DFT results

Formula	Space group	Case	Functional	Remark	Theoretical band-gap energy [eV]	measured
BaSrTiZrO<sub>6</sub>	F-43m, no. 216	under biaxial strain of -1.6% in the (001) plane	PBEsol	-	2.4	-
WCo2Si	Fm-3m	-	PBEsol	-	0.0	-
ZrTa<sub>3</sub>C<sub>4</sub>	R-3m, no. 166	-	PBE	-	0.0	-
β-tin-type indium monoantimonide	-	under biaxial strain of +1.6% in the (001) plane	PBE	-	0.0	unstrained InSb (ZnS type, F-43m): band gap = 0.17 eV (298 K)
Ta<sub>3</sub>As<sub>5</sub>	Pmmm, no. 47	at p = 4 GPa	SCAN	-	0.0	-
Si2GeO6	C222	+3% biaxial strain in the (001) plane, other dimensions held	HSE06@PBE	-	5.9	-
silver(I) nitrite	Imm2, no. 44	-	PBE+D3(BJ)	-	1.3	-
L12 Fe<sub>3</sub>Pd	-	-	RPBE	-	0.0	-
ZrNb<sub>7</sub>N<sub>8</sub>	C2/m, no. 12	+2% equibiaxial strain in (010), other strain components zero	r²SCAN	-	0.0	-
GaAl<sub>2</sub>Sb<sub>3</sub>	I-4m2, no. 119	-	LDA	-	0.6	-
molybdenum(IV) telluride	-	two-dimensional (2D) nanosheet	PBE	-	1.0	-
RhPd	P4/mmm, no. 123	cell parameters taken from CoPd	PBEsol	-	0.0	-
ferroelectric orthorhombic zirconium(IV) oxide	-	uniaxially strained by -0.8% along [001]	r2SCAN0	-	6.6	unstrained ZrO2 (phase not stated): band gap = 5.8 eV (indirect)
A-type Y2O3	P-3m1	-	HSEsol	-	5.7	Y2O3 (Ia-3): band gap = 5.6 eV (approximate)
Fe<sub>2</sub>OF<sub>3</sub>	Cmcm, no. 63	under biaxial strain of +1% in the (001) plane	SCAN	not the ground state	0.0	-
Co2PtNi9	P4/mmm	-	RPBE	-	0.0	-